Simulation summary

rock-salt MgO with 8 Zn for Mg in 16 formula units, one quasi-random cell, stress-free, space group P1, pseudocubic axes a ≤ b ≤ c, single domain at 0 K and fixed strain | DFT-PBEsol (remark: the same calculation in r2SCAN+rVV10 missed its lab check; r2SCAN+rVV10 misses the rise in permittivity seen in real (Be,Mg)O films) | min. principal dielectric constant (static): 15.8 | intermediate principal component of the diagonalized static dielectric tensor: 16.2 | largest principal static dielectric constant: 16.9
perovskite BaTiO3 with 1 Ta for Ti and 1 N for O in 8 formula units, lowest arrangement found, stress-free, space group Cm, pseudocubic axes a ≤ b ≤ c, single domain at 0 K and fixed strain | DFT-PBEsol (remark: the same calculation in r2SCAN+rVV10 missed its lab check; the cell is polar, so this may be a frozen ferroelectric's response) | min. principal dielectric constant (static): 42.0 | intermediate principal component of the diagonalized static dielectric tensor: 60.2 | largest principal static dielectric constant: 71.4
perovskite SrTiO3 supercell of 8 formula units with 1 Sr replaced by Bi and another 1 by Na, lowest-total-energy arrangement found, relaxed lattice and positions, Pmm2, c ≥ b ≥ a pseudocubic, uniform single domain at 0 K, cell held fixed | DFT (LDA) (remark: the same calculation in r2SCAN+rVV10 missed its lab check; functionals disagree over twofold along one direction; functionals give different space groups; the cell is polar, so this may be a frozen ferroelectric's response; omits the quantum motion that keeps real SrTiO3 non-polar) | min. principal dielectric constant (static): 66.1 | intermediate principal component of the diagonalized static dielectric tensor: 300 | largest principal static dielectric constant: 560
perovskite SrZrO3 with 1 La for Sr and 1 K for Sr in 8 formula units, lowest arrangement found, stress-free, space group Pm, pseudocubic axes a ≤ b ≤ c, single domain at 0 K and fixed strain | DFT-PBEsol (remark: the same calculation in r2SCAN+rVV10 missed its lab check; the cell is polar, so this may be a frozen ferroelectric's response) | min. principal dielectric constant (static): 32.8 | intermediate principal component of the diagonalized static dielectric tensor: 37.1 | largest principal static dielectric constant: 38.8
perovskite SrTiO3 with 2 Na for Sr and 2 Nb for Ti in 8 formula units, one quasi-random cell, stress-free, space group P1, pseudocubic axes a ≤ b ≤ c, single domain at 0 K and fixed strain | DFT-PBEsol (remark: the same calculation in r2SCAN+rVV10 missed its lab check; a very soft mode makes the permittivity uncertain along one axis; functionals give different space groups; the cell is polar, so this may be a frozen ferroelectric's response; omits the quantum motion that keeps real SrTiO3 non-polar) | min. principal dielectric constant (static): 76.9 | intermediate principal component of the diagonalized static dielectric tensor: 119 | largest principal static dielectric constant: 332
rutile-phase TiO2 containing 1 La and 1 V in place of Ti atoms per 16 formula units, configuration: lowest energy found, geometry: stress-free, space group: P1, axes: ideal rutile with a ≤ b, single domain, 0 K, fixed strain | r2SCAN+rVV10 with PBEsol's Born charges and ε∞ (remark: this method missed its lab check; the rutile cell is partly reconstructed; the rutile cell can't hold a distortion that may lower it; the cell is polar, so this may be a frozen ferroelectric's response; undoped rutile TiO2 comes out much too soft) | min. principal dielectric constant (static): 67.4 | intermediate principal component of the diagonalized static dielectric tensor: 152 | largest principal static dielectric constant: 194
(Lu, F) co-doped rutile TiO2 with 1 Lu replacing Ti and 1 F replacing O in 16 formula units, T = 0 K, single domain, strain fixed at the zero-stress geometry, most favorable configuration found, SG Cm, ideal rutile cell axes, a ≤ b | DFT-PBEsol (remark: the same calculation in r2SCAN+rVV10 missed its lab check; the rutile cell can't hold a distortion that may lower it; a very soft mode makes the permittivity uncertain along one axis; functionals disagree over twofold along one direction; the cell is polar, so this may be a frozen ferroelectric's response; undoped rutile TiO2 comes out much too soft) | min. principal dielectric constant (static): 112 | intermediate principal component of the diagonalized static dielectric tensor: 710 | largest principal static dielectric constant: 2690
rutile TiO2 supercell of 12 formula units containing 1 titanium vacancy and 4 Sb substituting for Ti, lowest arrangement found, stress-free, space group Pmm2, the ideal rutile cell's axes a ≤ b, single domain at 0 K and fixed strain | DFT-PBEsol (remark: the same calculation in r2SCAN+rVV10 missed its lab check; the rutile cell can't hold a distortion that may lower it; a very soft mode makes the permittivity uncertain along one axis; functionals disagree over twofold along one direction; the cell is polar, so this may be a frozen ferroelectric's response; its symmetry isn't settled; undoped rutile TiO2 comes out much too soft) | min. principal dielectric constant (static): 55.0 | intermediate principal component of the diagonalized static dielectric tensor: 81.5 | lower bound on the highest principal static permittivity: 580
(W, N) co-doped rutile TiO2 with 1 W replacing Ti and 2 N replacing O in 16 formula units, lowest-energy supercell configuration found, free of stress, orthorhombic Fmm2, undistorted rutile cell axes a ≤ b, single domain at 0 K, clamped cell | DFT (LDA) (remark: the same calculation in r2SCAN+rVV10 missed its lab check; functionals disagree over twofold along one direction; the cell is polar, so this may be a frozen ferroelectric's response; undoped rutile TiO2 comes out much too soft) | min. principal dielectric constant (static): 162 | intermediate principal component of the diagonalized static dielectric tensor: 290 | largest principal static dielectric constant: 310
perovskite BaTiO3 with 1 In for Ti and 1 Ta for Ti in 8 formula units, lowest arrangement found, stress-free, space group Cm, pseudocubic axes a ≤ b ≤ c, single domain at 0 K and fixed strain | DFT (LDA) (remark: the same calculation in r2SCAN+rVV10 missed its lab check; the cell is polar, so this may be a frozen ferroelectric's response) | min. principal dielectric constant (static): 31.7 | intermediate principal component of the diagonalized static dielectric tensor: 71.9 | largest principal static dielectric constant: 80.7
superlattice of alternating (111) layers of perovskite BaTiO3 and BaSnO3, 3/1 cation-layer stacking, stress-free R-3m structure, apc ≤ bpc ≤ cpc, monodomain, fixed strain, T = 0 K | DFT (LDA) (remark: the same calculation in r2SCAN+rVV10 missed its lab check; functionals disagree on whether it's polar) | min. principal dielectric constant (static): 80.7 | intermediate principal component of the diagonalized static dielectric tensor: 920 | largest principal static dielectric constant: 920
BaTiO3 (perovskite, 8 f.u. cell, 1 Ce in place of Ti), monodomain R3m crystal, stress-free lattice, a ≤ b ≤ c in the pseudocubic frame, fixed-strain values at 0 K | DFT-PBEsol (remark: the same calculation in r2SCAN+rVV10 missed its lab check; the cell is polar, so this may be a frozen ferroelectric's response) | min. principal dielectric constant (static): 24.8 | intermediate principal component of the diagonalized static dielectric tensor: 38.5 | largest principal static dielectric constant: 38.5